{"compound": "rhombohedral Cr2Hf2WC5", "space_group": "No. 166", "system": "tungsten-site vanadium, site fraction 1/4", "method": "r2SCAN", "DOS near EF (about ±0.4 eV) [states/eV per atom]": 0.327, "spin polarisation in the vicinity of the Fermi level [%]": 36.01, "net spin magnetization integrated over the cell [μB]": 16.59, "largest atomic spin magnetic moment [μB]": 2.208}
{"compound": "tetragonal ordered CdS0.5Se0.5", "space_group": "No. 141", "system": "neutral cadmium vacancy (VCd), supercell of 32 atoms", "method": "PBEsol", "DOS near EF (about ±0.4 eV) [states/eV per atom]": 0.425}
{"compound": "monoclinic ordered Hf0.5Zr4.5Ga3O", "space_group": "No. 12", "system": "mid pair", "method": "r2SCAN", "DOS near EF (about ±0.4 eV) [states/eV per atom]": 0.539, "E(pair) − E(isolated defects) [eV]": 0.006}
{"compound": "tetragonal Ir4Cu", "space_group": "No. 87", "method": "PBEsol", "DOS near EF (about ±0.4 eV) [states/eV per atom]": 0.932}
{"compound": "Sr2Pd4GeBi3", "space_group": "P-4m2", "system": "neutral Sr vacancy, 30-atom cell", "method": "r2SCAN", "DOS near EF (about ±0.4 eV) [states/eV per atom]": 0.495}
{"compound": "A15 Mo3Al", "space_group": "Pm-3n", "system": "Sn substituting for Mo, 1 in 24", "method": "HSEsol", "DOS near EF (about ±0.4 eV) [states/eV per atom]": 0.376}
{"compound": "ZrNbBi", "space_group": "Fmmm", "method": "r2SCAN", "DOS near EF (about ±0.4 eV) [states/eV per atom]": 0.538, "Voigt–Reuss–Hill shear modulus [GPa]": 29.40, "isotropic Young's modulus in the Voigt–Reuss–Hill (VRH) scheme [GPa]": 81.01, "Voigt-Reuss-Hill Poisson ratio ν_VRH": 0.378, "longitudinal wave speed cL in a polycrystal [km s⁻¹]": 3.934, "vt (polycrystal) [km s⁻¹]": 1.743}
{"compound": "6R-TaS2", "space_group": "R3m", "system": "Sb substituting for S (site 1 of 4), 1 in 16", "method": "BEEF-vdW", "remark": "doubtful: the cells may differ in a second way, such as a distortion that only some of them made, so their differences needn't come from the stated change", "DOS near EF (about ±0.4 eV) [states/eV per atom]": 0.552}
{"compound": "tetragonal Sc2InAlC", "space_group": "No. 123", "system": "indium-site tin (SnIn), site fraction 1/6", "method": "HSE06", "DOS near EF (about ±0.4 eV) [states/eV per atom]": 0.233}
{"compound": "tetragonal Ca2Pt3PdGe4", "space_group": "No. 115", "system": "neutral calcium vacancy (VCa), supercell of 30 atoms", "method": "HSE03", "DOS near EF (about ±0.4 eV) [states/eV per atom]": 0.414}
{"compound": "orthorhombic W2TiMoS8", "space_group": "No. 25", "system": "sulfur-site oxygen (OS) (next to 2 Mo and 1 W), site fraction 1/32", "method": "r2SCAN", "DOS near EF (about ±0.4 eV) [states/eV per atom]": 0.248}
{"compound": "tetragonal Hf2Ir2CoNiAl2", "space_group": "No. 115", "system": "iridium-site platinum (PtIr) (site 1 of 2), site fraction 1/8", "method": "PBEsol", "DOS near EF (about ±0.4 eV) [states/eV per atom]": 0.545, "spin polarisation in the vicinity of the Fermi level [%]": 5.92, "largest atomic spin magnetic moment [μB]": 1.053}
{"compound": "delta-molybdenum mononitride", "space_group": "No. 186", "system": "molybdenum-site manganese (MnMo) (site 1 of 2), site fraction 1/16", "method": "HSE06", "DOS near EF (about ±0.4 eV) [states/eV per atom]": 0.277}
{"compound": "Sr2TiAlO6", "space_group": "Fm-3m", "system": "neutral O vacancy, 40-atom cell", "method": "r2SCAN", "DOS near EF (about ±0.4 eV) [states/eV per atom]": 0.318}
{"compound": "cubic InCo3N", "space_group": "No. 221", "method": "N12", "DOS near EF (about ±0.4 eV) [states/eV per atom]": 0.815, "spin polarisation in the vicinity of the Fermi level [%]": -38.18, "largest atomic spin magnetic moment [μB]": 0.845}
{"compound": "hexagonal Pt2Sn3", "space_group": "No. 194", "method": "TM", "DOS near EF (about ±0.4 eV) [states/eV per atom]": 0.314}
{"compound": "trigonal NbWTe4", "space_group": "No. 164", "method": "r2SCAN+rVV10", "DOS near EF (about ±0.4 eV) [states/eV per atom]": 0.442}
{"compound": "RhCo2", "space_group": "Fd-3m", "method": "r2SCAN", "DOS near EF (about ±0.4 eV) [states/eV per atom]": 0.774, "spin polarisation in the vicinity of the Fermi level [%]": -69.75, "largest atomic spin magnetic moment [μB]": 2.081}
{"compound": "monoclinic NbMo5", "space_group": "No. 12", "method": "PBEsol", "DOS near EF (about ±0.4 eV) [states/eV per atom]": 0.588}
{"compound": "rhombohedral Ta8BiS15", "space_group": "No. 160", "method": "TM", "DOS near EF (about ±0.4 eV) [states/eV per atom]": 0.480}
{"compound": "tetragonal MnAu2Al", "space_group": "No. 123", "system": "neutral gold vacancy (VAu), supercell of 32 atoms", "method": "r2SCAN+rVV10", "remark": "not the ground state", "DOS near EF (about ±0.4 eV) [states/eV per atom]": 0.389, "spin polarisation in the vicinity of the Fermi level [%]": -24.06, "net spin magnetization integrated over the cell [μB]": 33.92, "largest atomic spin magnetic moment [μB]": 4.260}
{"compound": "L21 TiCu2Al", "system": "aluminum-site gold (AuAl), site fraction 1/8", "method": "r2SCAN+SOC", "DOS near EF (about ±0.4 eV) [states/eV per atom]": 0.364}
{"compound": "tetragonal YNb2Fe2", "space_group": "No. 139", "system": "neutral niobium-on-iron antisite (NbFe), supercell of 25 atoms", "method": "PBEsol", "DOS near EF (about ±0.4 eV) [states/eV per atom]": 0.832}
{"compound": "cubic Bi5Se8", "space_group": "No. 216", "system": "selenium-site phosphorus (PSe) (4-fold site), dopant: P, 12.5%", "method": "PBEsol", "remark": "doubtful: the average over energy may be far from the value at the Fermi level itself, and can even change the other way", "DOS near EF (about ±0.4 eV) [states/eV per atom]": 0.486}
{"compound": "rhombohedral Zn6InGa8", "space_group": "No. 148", "method": "TM", "DOS near EF (about ±0.4 eV) [states/eV per atom]": 0.340}
{"compound": "CoAgAl5", "space_group": "Cm", "method": "SOGGA11", "DOS near EF (about ±0.4 eV) [states/eV per atom]": 0.455, "spin polarisation in the vicinity of the Fermi level [%]": -10.13, "largest atomic spin magnetic moment [μB]": 0.481}
{"compound": "hexagonal CaPd4Ga6", "space_group": "No. 187", "system": "gallium-site aluminum (AlGa) (11-fold site), dopant: Al, 16.7%", "method": "PBEsol", "DOS near EF (about ±0.4 eV) [states/eV per atom]": 0.358}
{"compound": "orthorhombic Fe3CoPtNi3", "space_group": "No. 69", "method": "BEEF-vdW", "DOS near EF (about ±0.4 eV) [states/eV per atom]": 0.857, "spin polarisation in the vicinity of the Fermi level [%]": -47.79, "largest atomic spin magnetic moment [μB]": 2.748}
{"compound": "orthorhombic Ti5VN3", "space_group": "No. 65", "system": "nitrogen-site oxygen (O_N) (site 4 of 4), site fraction 1/12", "method": "r2SCAN", "DOS near EF (about ±0.4 eV) [states/eV per atom]": 0.526}
{"compound": "tetragonal HfCuAl5", "space_group": "No. 123", "system": "neutral copper-on-hafnium antisite (CuHf), supercell of 28 atoms", "method": "r2SCAN+SOC", "DOS near EF (about ±0.4 eV) [states/eV per atom]": 0.351}
{"compound": "hexagonal pentatitanium trisilicide", "space_group": "No. 193", "method": "PBEsol", "DOS near EF (about ±0.4 eV) [states/eV per atom]": 0.701}
{"compound": "RuPtNi2Si8", "space_group": "P-1", "system": "neutral Ni-on-Si antisite (next to 3 Ni, 1 Ru and 6 Si), 36-atom cell", "method": "PBEsol", "DOS near EF (about ±0.4 eV) [states/eV per atom]": 0.325}